At the r2SCAN level, SrPdPtP (Imm2) shows a DOS at EF of 0.33 per eV per atom.
According to r2SCAN, Ti2NiAl (I4/mmm) has a shortest Ni–Al bond length of 2.51 Å, a shortest Ti–Ni bond length of 2.56 Å and a minimum Ti–Ti interatomic distance of 2.80 Å.
At the r2SCAN level, PbZn4SiTeO10 (Pnma) shows a mean atoms-in-molecules (AIM) basin volume for Pb of 21.0 Å³, a mean atoms-in-molecules (AIM) basin volume for Zn of 10.3 Å³, a mean atoms-in-molecules (AIM) basin volume for Si of 2.8 Å³, a mean atoms-in-molecules (AIM) basin volume for Te of 8.5 Å³ and a mean atoms-in-molecules (AIM) basin volume for O of 13.7 Å³.
According to r2SCAN, Li2CeNpS4 (P2/m) has a hole mass along the b-axis of 19 m₀.
According to r2SCAN, LaCu2Al4 (Pnma) has an average partial charge on lanthanum by Bader partitioning of 1.37 e, an average partial charge on copper by Bader partitioning of -2.29 e and an average partial charge on aluminum by Bader partitioning of 0.80 e.
At the r2SCAN level, CaPu(BO3)2 (R-3) shows a shortest B–O bond length of 1.38 Å, a shortest Pu–O bond length of 2.25 Å and a shortest Ca–O bond length of 2.37 Å.
At the r2SCAN level, LaEuAu2 (P21/m) shows a net magnetic moment μ of 0.00 μB/atom.
At the r2SCAN+U level, Cr2RhWO8 (Cmmm) shows a conduction-band effective mass of 3.20 m₀.